{"compound": "Co4Al3Fe", "space_group": "P4/mmm", "system": "+3% biaxial strain in the (100) plane, other dimensions held", "method": "GGA-PBE", "⟨dNN⟩ [angstrom]": 2.512, "shortest Co–neighbor distance in the first coordination shell [angstrom]": 2.498, "maximum first-shell bond length around cobalt [angstrom]": 2.980}
{"compound": "Zr10Ge7", "space_group": "#162", "system": "with the lattice vectors of Zr10Sn7", "method": "GGA-PBEsol", "⟨dNN⟩ [angstrom]": 2.851, "first-shell ⟨d⟩ at the Ge site [angstrom]": 3.121}
{"compound": "TaZr2W4Al", "space_group": "#123", "system": "with the lattice vectors of TaNb2W4Al", "method": "r2SCAN meta-GGA", "⟨dNN⟩ [angstrom]": 2.768, "avg. NN distance at the Zr site (8 neighbors) [angstrom]": 2.784}
{"compound": "Pt2NCl", "space_group": "#77", "system": "(001) plane strained biaxially by +1.5%, remaining dimensions unchanged", "method": "GGA-PBE", "⟨dNN⟩ [angstrom]": 2.017, "shortest Cl–neighbor distance in the first coordination shell [angstrom]": 2.332, "maximum first-shell bond length around chlorine [angstrom]": 2.489}
{"compound": "Cs2Nb2I3Br3", "space_group": "#38", "system": "(001) plane strained biaxially by +1%, remaining dimensions unchanged", "method": "DFT-LDA", "⟨dNN⟩ [angstrom]": 2.876, "shortest Br–neighbor distance in the first coordination shell [angstrom]": 2.671, "maximum first-shell bond length around bromine [angstrom]": 2.748}
{"compound": "rhombohedral KIO3", "space_group": "R3m", "system": "started as R3", "method": "r2SCAN meta-GGA", "remark": "doubtful", "⟨dNN⟩ [angstrom]": 2.044, "cell length c [angstrom]": 7.865, "shortest distance between potassium and a neighbouring atom [angstrom]": 2.947}
{"compound": "α-aluminium fluoride", "system": "applied [1-100]–[11-20] shear of +2.25%", "method": "GGA-PBEsol", "⟨dNN⟩ [angstrom]": 1.805, "shortest Al–neighbor distance in the first coordination shell [angstrom]": 1.799, "maximum first-shell bond length around aluminum [angstrom]": 1.817}
{"compound": "WPI", "space_group": "P-6m2", "system": "on the lattice of WPBr", "method": "PBE+D3(BJ)", "⟨dNN⟩ [angstrom]": 2.593, "avg. NN distance at the I site (3 neighbors) [angstrom]": 2.766}
{"compound": "ZrTi2N3", "space_group": "P-3m1", "system": "on the lattice of ZrV2N3", "method": "GGA-PBEsol", "⟨dNN⟩ [angstrom]": 2.100, "avg. NN distance at the Ti site (6 neighbors) [angstrom]": 2.083}
{"compound": "Sc2Ti2O7", "space_group": "#12", "system": "uniaxially strained by +1.5% along [100], zero transverse strain", "method": "GGA-PBEsol", "⟨dNN⟩ [angstrom]": 1.878, "shortest Sc–neighbor distance in the first coordination shell [angstrom]": 2.057, "maximum first-shell bond length around scandium [angstrom]": 2.181}
{"compound": "IrCo5", "space_group": "#65", "system": "uniaxially strained by -3% along [100], zero transverse strain", "method": "GGA-PBEsol", "⟨dNN⟩ [angstrom]": 2.420, "shortest Co–neighbor distance in the first coordination shell [angstrom]": 2.387, "maximum first-shell bond length around cobalt [angstrom]": 2.530}
{"compound": "HfZrGe2O8", "space_group": "#3", "system": "applied [010]–[001] shear of +2.25%", "method": "r2SCAN meta-GGA", "⟨dNN⟩ [angstrom]": 1.913, "shortest Hf–neighbor distance in the first coordination shell [angstrom]": 2.015, "maximum first-shell bond length around hafnium [angstrom]": 2.186}
{"compound": "Sr2OSe", "space_group": "R-3m", "system": "on the lattice of Sr2OTe", "method": "GGA-PBE", "⟨dNN⟩ [angstrom]": 2.916, "avg. NN distance at the Se site (6 neighbors) [angstrom]": 3.142}
{"compound": "Cd2AsBr", "space_group": "P3m1", "system": "on the lattice of Cd2AsCl", "method": "GGA-PBE", "⟨dNN⟩ [angstrom]": 2.654, "avg. NN distance at the Br site (4 neighbors) [angstrom]": 2.957}
{"compound": "SnSiO4", "space_group": "#4", "system": "with the lattice vectors of GeSiO4", "method": "GGA-PBE", "⟨dNN⟩ [angstrom]": 1.743, "avg. NN distance at the Sn site (4 neighbors) [angstrom]": 1.966}
{"compound": "Ca2BrI3", "space_group": "P3m1", "system": "on the lattice of Pb2BrI3", "method": "PBE+D3(BJ)", "⟨dNN⟩ [angstrom]": 3.088, "avg. NN distance at the Ca site (6 neighbors) [angstrom]": 3.105}